* Co at the Σ5 (310)[001] symmetric tilt grain boundary in fcc Cu, substituting for Cu, 4.95 solute atoms per nm²: LDA + Landauer transport (remark: the same calculation in r2SCAN missed its lab check on pure metals' clean boundaries; the functionals differ widely on the added resistance; what a magnetic solute adds depends strongly on the functional) specific resistance of one spin channel alone (spin up) 0.381 fΩ m², specific resistance of one spin channel alone (spin down) 1.65 fΩ m²
* the gas-phase dissociative ionization e⁻ + GeH2(iPr) → GeH2⁺ (as loosely held pieces) + iPr + 2 e⁻: r2SCAN-D4//ωB97X-D3(BJ) (remark: not checked against measurements) thermochemical threshold energy at 0 K 10.76 eV
* reaction ScCl<sub>2</sub>(SH)(g) + e⁻ → ScCl(SH)⁺(g) + Cl(g) + 2e⁻: r2SCAN-D4//ωB97X-D3(BJ) (remark: not checked against measurements) thermochemical threshold energy at 0 K 12.00 eV
* a shorted capacitor of polar (Pca21) Hf0.5Zr0.5O2 (001) between Ti-ended TiB2(0001) electrodes, 8 cation planes thick, ordered alloy, AlB2-type TiB2 strained to fit the film, abrupt single-domain model, polarization counted from cubic fluorite: r2SCAN+rVV10 (remark: not checked against measurements; a band edge is near the Fermi level in r2SCAN+rVV10, so carriers may spill into the film) out-of-plane polarization in the film's middle as a share of the bulk's 88 %
* the reaction CH3C(CH)CH2* + O* → CH3C(CH)CH* + OH* on Mo(321): optB88-vdW//rev-vdW-DF2 (remark: the same calculation in rev-vdW-DF2 missed its lab check) activation barrier from the separately adsorbed reactants 1.09 eV
* gaseous MoCl2(NEt2), name: dichloro(diethylamido)molybdenum: ωB97M-V//ωB97X-D3(BJ) (remark: not checked against measurements) adiabatic electron affinity 1.32 eV
* a-InGaZnO<sub>4</sub> (cooling rate 3 K/ps), Zn atom (bonded to 4 O; 3.85 Å from the defect) at an O vacancy holding one H (charge +1; as H on metal; the missing O was bonded to 1 In, 1 Ga and 2 Zn; nearest metals Zn at 1.8 Å, In at 2.2 Å, Zn at 2.3 Å, Zn at 3.0 Å and Ga at 3.1 Å): LAK on r2SCAN geometries (remark: such values missed their lab check; a learned potential made the glass) quadrupole coupling C_Q of ⁶⁷Zn -12.8 MHz
* interfacial W in the Ru(0001)/Ti-TiN(111) coincidence interface (Ti-terminated TiN), one solute atom per 1.01 nm², with TiN strained 0.3% and 0.3% to fit a 16:13 surface-cell match at 13.9° rotation: DFT-PBEsol (remark: the same calculation in r2SCAN missed its lab check; an idealized interface, with no sites tried inside the TiN; the conductor would break within itself first) Rice-Wang change in the work of separation per solute atom (negative if embrittling) (solute on the Ru fracture surface) -0.28 eV
* wurtzite Al0.75Sc0.25N with Zn on 2.08% of the cation sites and O on 2.08% of the anion sites, stress-free, one quasi-random Al35Sc12ZnN47O cell, lowest unconstrained path found for polarization reversal in 48 formula units: DFT (LDA) (remark: not checked against measurements) switching barrier 75.4 meV per formula unit
* pristine TiN(100) after an uptake of 1.4 F atoms nm⁻², recoil ejection of F from the surface, single trajectory, topmost F bonded to 1 surface Ti atom and given 6.416 eV of kinetic energy along the outward normal, 0.71 nm² supercell, T = 0 K: r2SCAN molecular dynamics (remark: the fragment may still share charge with the slab where its flight was stopped) greatest force pulling the F back 2.87 eV/Å, rise of the F at the greatest force 0.54 Å, angle of its flight from the normal (as the F comes clear) 0 degrees, kinetic energy of its lateral motion (as the F comes clear) 0.00 eV, kinetic energy of the slab (as the F comes clear) 0.19 eV, largest displacement in the slab (as the F comes clear) 0.10 Å
* Si–N scission of a water-solvated silicon nitride cluster (Si(NH<sub>2</sub>)<sub>3</sub>-NHSiH<sub>3</sub>) by HF in combination with the H<sub>3</sub>O⁺ cation, 3 extra explicit H2O, [preassociated etchant] = 1 M, associative alternative to the lowest-energy path found: PBE0-D3(BJ)/SMD//B3LYP-D4 (remark: this method missed its lab check; ωB97M-V's Si-N barriers are far below those from measured etch rates) Gibbs energy barrier at 25 °C (largest rise from the reactants or any minimum reached first) 63.3 kJ/mol
* wurtzite ZnO in P63mc, Cu on Zn's site next to a vacancy of Zn, in its lowest form at each charge: hybrid DFT (HSE06) (remark: not checked against measurements) transition level above valence band (-1/-2) 1.17 eV, pressure coefficient of the transition level's height above the valence band (-1/-2) 8 meV/GPa, pressure coefficient of the transition level's depth below the conduction band (-1/-2) 8 meV/GPa
* N dopant at the O site of amorphous In-Ga-O with cation ratio In:Ga = 3:1, Fermi energy set to the CBM, with respect to ½N<sub>2</sub> and ½O<sub>2</sub>: HISS (remark: a learned potential made the glass; not checked against measurements, and a related check on crystals missed; a single hole may be bound too weakly) standard deviation over sites of the formation energy (charge 0) 0.21 eV
* zinc blende Al<sub>0.75</sub>Sc<sub>0.25</sub>N doped with Zr on 6.25% of cation sites, charge-compensated by cation vacancies on 2.08% of cation sites, zero pressure, one Al<sub>32</sub>Sc<sub>12</sub>Zr<sub>3</sub>N<sub>48</sub> SQS: r2SCAN+rVV10 (remark: not checked against measurements) lattice constant a 4.536 Å
* the reaction Ru(EtCp)(dmpd)* → Ru(EtCp)* + dmpd* on Ru(0001) precovered with 5.0 H per nm², 1.59 nm² cell, dmpd: 2,4-dimethylpentadienyl: RPBE//rev-vdW-DF2 (remark: the search may have missed a lower arrangement of the layer; any barrier to entering the layer is left out; DFT didn't follow the whole path) energy of the transition state relative to the gas-phase reactant 1.79 eV
* O⁻ formation from gaseous MoO(OH)<sub>2</sub> by electron-induced ion-pair dissociation, leaving Mo(OH)<sub>2</sub>⁺: B2GP-PLYP-D3(BJ)//ωB97X-D3(BJ) (remark: not checked against measurements; a ground state's spin is unsure) thermochemical threshold energy at 0 K 12.49 eV